Formula  Symmetry  System  Theory  Remark  Result
a-In–Ga–Zn–O with cation ratio In:Ga:Zn = 2:3:1  -  Ga atom (with a share of the trapped electrons; neighbours O at 1.88, 1.98 and 2.01 Å; nearest metal In at 2.75 Å; 2.5 Å from the defect) at interstitial H (charge -1; as a hydroxyl; nearest metals Ga at 2.5 Å, Ga at 2.7 Å, In at 2.8 Å, In at 3.0 Å and Ga at 3.2 Å)  HSE06 on r²SCAN geometries  such values missed their lab check; a learned potential made the glass; it may ionize in a larger cell; metals trap two of the electrons, and in HSE06 such forms are almost never as stable as charge +1  ⁷¹Ga C_Q 18.2 MHz; electric field gradient asymmetry parameter 0.70
reaction AlH3(N(CH3)3)* → AlH2(N(CH3)3)* + H* on Al/Ni-terminated NiAl(110) precovered with 6.4 Cl per nm²  -  surface cell area 0.94 nm²  rev-vdW-DF2  the layer rearranges into a higher form than its reference, and a lower one may exist; the search may have missed a lower arrangement of the layer  Al-H separation at the saddle point for the dissociating bond 2.60 angstrom; magnitude of the TS imaginary frequency with the slab atoms held fixed 423 cm^-1; net QTAIM charge on the adsorbate in the transition state 0.47 e; zero-point vibrational energy correction to the forward reaction barrier -0.08 eV
Ga-Zn-O in the amorphous phase (Ga:Zn at. ratio 1:1)  -  O atom (bonded to 3 Ga at 1.90 to 1.95 Å), non-defective cell, melt-quench realization 2  HSE06 on r²SCAN geometries  such values missed their lab check; a learned potential made the glass  ¹⁷O C_Q 6.30 MHz
monoclinic HfO2  P21/c  Os on Hf's site, in its lowest form at each charge  DFT-HSE06  not checked against measurements  donor level (+/0) above Ev 2.66 eV; pressure coefficient of ε(+1/0) − EV 1 meV/GPa; ∂(E_CBM − ε(+1/0))/∂P -1 meV/GPa
Cu(100)-supported Ta4 cluster  -  lowest-energy non-flat-lying structure  r²SCAN+rVV10  -  shortest Ta-Ta internuclear distance in the cluster 2.58 angstrom; nearest-neighbor distance to a surface Cu atom 2.49 angstrom; sum of the Bader charges of the cluster atoms 1.46 e; Σm_Hirshfeld over the cluster atoms (spin only) 0.4 μ_B; E_adh (vs. isolated cluster at its as-adsorbed geometry, positive if bound) 9.00 eV
gas-phase MoOCl₄ + AlH₃ ligand-exchange product complex before dissociation into MoH(O)Cl₃ and AlH₂Cl  -  2S+1 = 1  PW6B95-D3(BJ)//ωB97X-D3(BJ) (ωB97X-V for some structures)  not checked against measurements  enthalpy relative to the separated reactants at 298 K -204.7 kJ mol⁻¹
the gas-phase dissociative electron attachment e⁻ + RuOF → RuO + F⁻  -  -  B2GP-PLYP-D3(BJ)//ωB97X-D3(BJ)  not checked against measurements; a ground state's spin is unsure; spin-contaminated  thermodynamic energy threshold E_thr at 0 K 1.31 eV
clean W(110)  -  reaction [C5H7O2]* + MoF6 → F* + [C5H7O2]MoF5* at a full inhibitor layer of acetylacetone (enol) (bound by Hacac → C5H7O2* + ½ H2; 2.7 per nm²), 1.48 nm² supercell  optB88-vdW//r²SCAN+rVV10  not checked against measurements; from a constrained structure, not a true saddle; its electronic state is in doubt  ΔE‡ relative to the separated reactants -0.17 eV